rutile SnO2, substitutional vanadium impurity at the tin site, μ_tot(q = 0) = 1 μB, μ_tot(q = -1) = 2 μB / r2SCAN + one-dimensional multiphonon theory with HSE06 coupling (remark: one charge would lose its carrier to a band; other routes probably dominate; such values missed their lab check badly, and real capture can be far faster) / direct multiphonon hole capture cross-section at 300 K, charge state -1: 2.8e-24 cm²
CH3CH2OH on PF3/Ir(111) at a precoverage of 2.9 PF3/nm², A = 1.03 nm² / rev-vdW-DF2 / Bader net charge Q_ads: 0.12 e / work-function difference between the surface with and without the adsorbate: -0.66 eV / highest-frequency harmonic mode of the adsorbate: 3529 cm⁻¹
bare β-Si3N4(10-10), S atom (bonded to 2 H, and to Si of the surface) of intact adsorbed H2S, coverage 0.76 per nm² / r2SCAN ΔSCF on r2SCAN+rVV10 geometries (remark: not checked against measurements; less sure, as electrons probably drifted into a level that the hole pulls down) / shift in S 2p3/2 core ionisation energy relative to sulfur attached to 2 H in H2S gas: 1.85 eV / final-state contribution to the S 2p3/2 core-level shift relative to S bonded to 2 H in gas-phase H2S: -1.81 eV
tetragonal (P42/nmc) ZrO2 with Ge on 6.25% of the cation sites and Sn on 6.25% of the cation sites, stress-free, one quasi-random Zr28Ge2Sn2O64 cell / r2SCAN+rVV10 / ECN(Ge): 4.0 / average bond distance of Ge to its bonded neighbors: 1.787 angstrom / ECN(Zr): 6.4 / average bond distance of Zr to its bonded neighbors: 2.140 angstrom / ECN(Sn): 6.2 / average bond distance of Sn to its bonded neighbors: 2.094 angstrom
H-decorated V_O near the interface of Hf0.5Zr0.5O2/SiO2/Si(001), 0.1 Å into the amorphous SiO2 from interface 2, the first interface of SiO2 with Hf0.5Zr0.5O2 / r²SCAN (remark: one site in one model; not checked against measurements) / binding energy of H relative to an interstitial H 2.1 Å into the amorphous SiO2, E_F at the valence-band maximum of Si (positive = bound): 1.05 eV / E_b,H (positive if bound) w.r.t. interstitial H 2.1 Å into amorphous SiO2 at mid-gap E_F of Si: 1.05 eV / hydrogen binding energy relative to the interstitial 2.1 Å inside amorphous SiO2, with the Fermi level at the silicon conduction band minimum (positive if bound): 0.94 eV
bare anatase TiO2(101), Ti atom (in C9H21O3Ti; bonded to 3 O, and to 2 O of the surface) of the adsorbed product of the step Ti(OiPr)4 → Ti(OiPr)3* + OiPr*, coverage 0.86 per nm² / r2SCAN ΔSCF on r2SCAN+rVV10 geometries (remark: its lab check passed, but had no case like this; its calibration, in a metal, may not carry over; the product may have lower forms; less sure for a transition metal in a compound) / Ti 2p3/2 binding energy (referenced to the vacuum level of the adsorbate-free surface, calibrated to one measured line): 463.33 eV
a 2-atom Ta cluster on monolayer MoTe2, lowest form found, unreacted with the surface / HSE06+D3(BJ)//r2SCAN+rVV10 (remark: the same calculation in r2SCAN+rVV10 missed its lab check) / cluster binding energy per atom with respect to atoms in vacuum (> 0 if bound): 3.64 eV
hexagonal Co (space group P63/mmc, hexagonal), (10-12) face, non-reconstructed, misoriented from (10-11), terraces capped by a narrowly spaced plane pair, second most energetically favorable edge termination at the PBEsol level, its lowest-coordination site being Co with 7 nearest neighbors / LDA on rescaled PBEsol geometries (remark: not checked against measurements) / specific surface energy: 3.3 J/m2 [measured: Co (phase not stated): mean surface energy 2.282 J/m² (high temperature, printed temperature unit doubtful)]
single Au adatom on monolayer h-BN under 1.5% of biaxial tension / r2SCAN+rVV10 (remark: this method missed its lab check on metal adatoms) / adatom adsorption energy, E_ads = E(slab+atom) − E(slab) − E(atom): -0.567 eV
GaAs, gallium-on-arsenic antisite defect, μ_tot(q = 0) = 0 μB, μ_tot(q = -1) = 1 μB / HSE06 (remark: the spin is unsure) / acceptor ionization energy (−1/0): 0.46 eV / (−1/0) acceptor level below the conduction band: 0.89 eV
beta-Ga2O3 (space group C2/m), Ca on Ga's site next to Si on Ga's site, charge +1, spin 1/2, on the Ga site with 4 O at a mean 1.84 Å and the Ga site with 6 O at a mean 2.00 Å, about C1 symmetry, nucleus: Si with 4 O at 1.62 to 1.66 Å, part of the defect, 4.82 Å from the atom with the most spin / PBEsol on HSE06 geometries / ∫(ρ↑ − ρ↓) dV over the atom's Voronoi cell: 0.000 electrons
hexagonal NbN (space group P-6m2, hexagonal), zirconium diffusion by exchange with a vacancy, Nb-substitutional, in a pair with V_Nb, rich limits at Δμ_i = 0 or zero vacancy formation energy, whichever is reached first, without other compounds / optB86b-vdW on r2SCAN geometries (remark: the same calculation in r2SCAN missed its lab check; diffusion in real samples may be far faster) / Nb-rich activation energy for diffusion via equilibrium vacancies: 6.45 eV / N-rich activation energy for diffusion via equilibrium vacancies: 3.78 eV
elementary step Co(CO)3(NO)* → Co(CO)3* + NO* over the Si termination of CoSi2(111) in the presence of preadsorbed hydrogen (8.1 atoms/nm²), A = 1.12 nm² / r2SCAN+rVV10//rev-vdW-DF2 (remark: the same calculation in rev-vdW-DF2 missed its lab check on clean surfaces' barriers; counts from the reactant's rearranged layer; the top may be too high, as its layer is in a higher form than the reactant's; the clean surface's value is doubtful; DFT didn't follow the whole path; it binds differently on the clean surface) / E_TS(covered) − E_TS(clean), both relative to the gas phase: -0.26 eV
MgO, complex of a substitutional titanium impurity at the magnesium site and a substitutional boron impurity at the magnesium site, charge 0, spin 3/2, about C1 symmetry, nucleus: Ti with 6 O at 2.08 to 2.26 Å, part of the defect and with the most spin / HSE06 (remark: not checked against measurements; a state with opposed spins is lower; the ground state is unsure) / quadrupole coupling constant eQV_zz/h for titanium-47: -24.6 MHz / EFG asymmetry parameter η: 0.24
clean AlN(10-10) slab, C atom (in C9H17HfN2; bonded to 3 H and N; 2.7 Å above the adsorbate-free surface's top heavy atom; one of 2 alike) of reacted HfCp(NMe2)3 (split into C9H17HfN2 (on Al and N) and C2H6N (on Al)), areal coverage of 0.59 per square nanometer / r2SCAN ΔSCF on r2SCAN+rVV10 geometries (remark: not checked against measurements; other products may be lower) / carbon 1s binding energy relative to that of C bonded to 3 H and one N in cyclopentadienyl tris(dimethylamino)hafnium vapour: -0.38 eV / initial-state contribution to ΔE_B(C 1s), referenced to the C site with one N and 3 H neighbors in Hf(C5H5)(NMe2)3(g): 0.67 eV / final-state component of the C 1s CLS vs C bonded to 3 H and N in HfCp(NMe2)3(g): -1.05 eV
amorphous In-Ga-Zn oxide (In:Ga:Zn = 5:1:6), O atom (bonded to 2 In, 1 Ga and 1 Zn; 2.50 Å from the defect) at an O vacancy (charge +2; the missing O was bonded to 3 In and 1 Ga; nearest metals In at 2.4 Å, In at 2.5 Å, Ga at 2.6 Å, In at 2.8 Å and Zn at 3.4 Å) / HSE06 on r2SCAN geometries (remark: such values missed their lab check; a learned potential made the glass) / ¹⁷O QCC (C_Q): 2.78 MHz
ZnO, substitutional chromium impurity at the zinc site, charge +1, spin 3/2, about Cs symmetry, nucleus: O with 1 Cr at 1.88 Å and 3 Zn at 2.03 to 2.05 Å, 1.88 Å from the atom with the most spin / PBEsol on HSE06 geometries / isotropic ¹⁷O hyperfine constant A_iso: 0.24 MHz / anisotropic part b of the ¹⁷O hyperfine interaction (A∥ = a_iso + 2b): 2.98 MHz / ¹⁷O nuclear quadrupole coupling e²Qq/h: -1.59 MHz / ∫(ρ↑ − ρ↓) dV over the atom's Voronoi cell: 0.031 electrons
H2O on CO/Mo(110) at a precoverage of 12.5 CO/nm², A = 1.12 nm² / rev-vdW-DF2 / Bader net charge Q_ads: 0.07 e / work-function difference between the surface with and without the adsorbate: 0.02 eV / highest-frequency harmonic mode of the adsorbate: 3242 cm⁻¹
wet-etch step in which HF and H3O⁺ in water jointly break the Si-N bond of the SiCN cluster model SiF3-NHCH3, associative route in 1 M pre-associated etchant with 3 extra explicit solvent waters / ωB97M-V/SMD//B3LYP-D4 (remark: this method missed its lab check) / G(reactant complex) − G(separated reactants) at 25 °C: 32.1 kJ mol⁻¹ / Gibbs free energy of the first intermediate (adduct) relative to the separated reactants at 25 °C: -33.1 kJ mol⁻¹ / ΔG(IM2) relative to isolated reactants (adduct, T = 25 °C): -77.4 kJ mol⁻¹ / Gibbs free energy change from the isolated reactants to the third transition state (coupled Si-N cleavage and H transfer) at 25 °C: -4.7 kJ mol⁻¹ / Gibbs free energy of the product complex relative to the separated reactants at 25 °C: -114.0 kJ mol⁻¹
NbAl3 (space group I4/mmm), Cl migration by the interstitial mechanism, in the slowest direction, along [001] / r2SCAN+rVV10 + harmonic transition-state theory on rescaled r2SCAN geometries and vibrations (remark: not checked against measurements; most of the impurity would be trapped at vacancies, so a measured diffusivity would be lower) / base-10 logarithm of the diffusivity D (m²/s) at 100 °C: -21.9 / base-10 logarithm of the diffusivity D (m²/s) at 400 °C: -15.2 / base-10 logarithm of the diffusivity D (m²/s) at 800 °C: -12.0 / diffusion E_a (local Arrhenius slope, 400 °C): 1.12 eV / log₁₀ of the diffusivity prefactor in m²/s at 400 °C: -6.8
monoclinic ZrO2, complex of an oxygen self-interstitial and a substitutional niobium impurity at the zirconium site, most stable geometry for each charge state / HSE06 (remark: the supercell may bias an open shell's anisotropy; not checked against measurements) / change in charged-state formation energy at E_F = VBM, q = -2, hydrostatic ΔV/V = -1.5%: 8 meV / change in charged-state formation energy at E_F = VBM, q = -2, hydrostatic ΔV/V = +1.5%: 33 meV / ΔE_form (-2% biaxial strain, (001) plane, q = -2, E_F at VBM): 67 meV / ΔE_form (+2% biaxial strain, (001) plane, q = -2, E_F at VBM): 73 meV / ΔE_f (q = -2, E_F = E_VBM) at -1% strain under uniaxial stress along [100]: -15 meV / ΔE_f (q = -2, E_F = E_VBM) at +1% strain under uniaxial stress along [100]: 28 meV
rearranged amorphous Al2O3 with F, one impact of a neutral 50 eV Ar atom, impinging along the normal, aimed 0.1 Å from the highest Al, with the line 0.84 Å from an F atom 1.3 Å over the top and 0.10 Å from an Al atom in the top level, surface at 0 K, depths below the host's highest atom (above it negative) / r2SCAN molecular dynamics (remark: one trajectory, not a mean; a learned potential made the glass) / E_kin,slab(t = 36.5 fs): 34.22 eV / E_kin,slab(t = 51.8 fs): 26.75 eV / E_kin,slab(t = 70.7 fs): 21.69 eV / E_kin,slab(t = 116 fs): 20.16 eV / E_kin,slab(t = 138 fs): 17.19 eV / E_kin,slab(t = 178.2 fs): 16.10 eV
the aqueous conversion of [As(C3H3O4)2(OH)4]⁻ (octahedral, singlet, ligand bound by 2 carboxyl O, protonated at carboxyl O ×2) to [As(C3H2O4)2(OH)2]⁻ (octahedral, singlet, ligand bound by 4 carboxyl O), balanced by liquid water; ligand, in any protonation state: malonate / LC-ωPBE-D3(BJ)/SMD//B3LYP-D4 with no outer waters (remark: not checked against measurements) / standard Gibbs free energy change at 25 °C: -32.5 kJ mol⁻¹
bare W(110), C atom (bonded to 3 H and S) of intact adsorbed MeSO3H, coverage 0.88 per nm² / r2SCAN ΔSCF on r2SCAN+rVV10 geometries (remark: its lab check passed, but had no case like this; at best metastable, as a reacted form is lower) / BE(C 1s) relative to the Fermi edge with single-line experimental calibration: 285.86 eV
product adduct in the gas-phase ligand-exchange reaction of VOCl3 with Al(C2H5)3 to give VO(C2H5)Cl2 and Al(C2H5)2Cl, spin multiplicity 1 / ωB97X-D3(BJ) / aluminum–chlorine distance for the bond that the reaction forms: 2.17 angstrom / Mayer bond index of the Al-Cl bond that the reaction creates: 0.98
cubic RhAl (space group Pm-3m, cubic), substitutional tantalum impurity at the aluminum site / optB86b-vdW on r2SCAN geometries (remark: not checked against measurements; may not be converged with the cell's size) / Ta impurity formation energy, referenced to bulk Ta and bulk Al: 1.85 eV
solid Mg(C11H25N2Si)2 (C11H25N2Si has SMILES CC(C)[N-][Si](C)(C)CN1CCCCC1), molecular crystal, space group P21/c, 4 formula units per primitive cell / r2SCAN-D4//rev-vdW-DF2 (remark: the same calculation in rev-vdW-DF2 missed its lab check on differences between like compounds) / ΔE_sub (static, no vibrations): 127.1 kJ mol⁻¹ / ΔH_sub(298 K) estimated as ΔE_static − 2RT: 122.1 kJ mol⁻¹ / D4 dispersion contribution to the static sublimation energy: 91.7 kJ mol⁻¹
gas-phase reaction Hf(CH3)2Cp2 + SiCl(OSiH3)3 → Hf(CH3)2CpCl + Si(OSiH3)3(cyclo[CHCHCHCHCH]), second reactant: a molecular model of a chloride; surface modeled: silica / PW6B95-D3(BJ)//ωB97X-D3(BJ) (remark: not checked against measurements) / ΔH_r(T = 298 K): 61.6 kJ mol⁻¹
WBr5* dissociation into WBr4* and Br* on the Si-terminated (112) surface of tetragonal WSi2 with 7.2 preadsorbed H atoms per nm², A = 1.24 nm² / harmonic transition-state theory on optB88-vdW//rev-vdW-DF2 (remark: the same calculation in rev-vdW-DF2 missed its lab check on clean surfaces' barriers; the layer rearranges into a higher form than its reference, and a lower one may exist; may be too fast, as any rise to the separated fragments isn't counted) / log10 k_fwd (s⁻¹) at 200 °C: 11.8 / log10 k_fwd (s⁻¹) at 300 °C: 11.9 / log10 k_fwd (s⁻¹) at 400 °C: 12.0
diffusion of the substitutional Ru–V_Ni complex along the [1-10]-axis Σ3 (112) symmetric tilt grain boundary of NiAl (CsCl type) / PBEsol (remark: not checked against measurements; may depend on the cell's width) / E_seg relative to the same defect in bulk NiAl (negative = bound): -0.04 eV
Si(111) with one H bonded to every outermost Si atom, etch step Cl2(g) → Cl (on a further Si) + Cl (on a further Si), with the surface's Si-Si and Si-Si parted, and Si-H formed (the first reaction of Cl2 near the Ge-Si back bond of (*Si)GeCl3), cell area 1.15 nm² / RPBE//r2SCAN+rVV10 (remark: r2SCAN+rVV10 missed its lab check on barriers; another bond may react more easily) / activation barrier relative to the adsorbed state: 0.70 eV / transition-state energy relative to the separated reactants: 0.97 eV / E_b,rev: 1.08 eV / largest cumulative energy rise between any state and a later one on the reaction pathway: 0.97 eV
H3PO4-assisted hydrolysis of the Si–O bond in Si(OH)3–OPO(OH)2 (PSG cluster model) in aqueous solution, extra explicit waters: 3, etchant: 1 M, mechanism: associative / ωB97M-V/SMD//B3LYP-D4 (remark: this method missed its lab check) / G(reactant complex) − G(separated reactants) at 25 °C: -14.5 kJ mol⁻¹ / Gibbs free energy of the product complex relative to the separated reactants at 25 °C: -5.7 kJ mol⁻¹